ramsdellite titania [Pnma], lanthanum substituting for titanium (LaTi), 1 of 8 replaced; HSE06; mean distance from the doped site to its 6 nearest neighbours 2.413 Å; change in volume per atom 13.23 %
rhombohedral Cl6 Sn1 Zr1 [R-3], germanium substituting for tin (GeSn), 1 of 4 replaced; HSE06; mean distance from the doped site to its 6 nearest neighbours 2.899 Å
monoclinic Mg5 P8 [C2/m], beryllium substituting for magnesium (BeMg) (site 3 of 3), 1 of 20 replaced; r2SCAN (remark: doubtful: the result may have an error that comes from the set-up or the analysis); mean distance from the doped site to its 6 nearest neighbours 2.610 Å
Sn4Ge2STe5 [P3m1], Sb substituting for Te (site 5 of 5), 1 in 20; r2SCAN; mean distance from the doped site to its 6 nearest neighbours 3.078 Å; change in volume per atom -0.262 %
monoclinic Ba3 Mo1 O6 [P2_1/c], cesium substituting for barium (CsBa) (6-fold site), 1 of 12 replaced; HSE06; mean distance from the doped site to its 6 nearest neighbours 2.962 Å; change in volume per atom 0.667 %
rhombohedral P3 S1 Zr4 [R-3m], niobium substituting for zirconium (NbZr) (next to 6 P), 1 of 16 replaced; r2SCAN; mean distance from the doped site to its 6 nearest neighbours 2.607 Å
rhombohedral N7 Ti5 Zr2 [R-3m], lead substituting for titanium (PbTi) (site 3 of 3), x_Pb = 20%; r2SCAN; mean distance from the doped site to its 6 nearest neighbours 2.930 Å; change in volume per atom 15.51 %
monoclinic tungstic oxide [P2_1/c], nickel substituting for tungsten (NiW) (site 2 of 2), 1 of 8 replaced; r2SCAN; mean distance from the doped site to its 6 nearest neighbours 1.849 Å; change in volume per atom -4.662 %